DFT results

Ba4CuAuSb2 (P4/mmm) by DFT (LDA) (remark: doubtful: it includes the strain energy of another functional's geometry) → ΔHf -0.74 eV per atom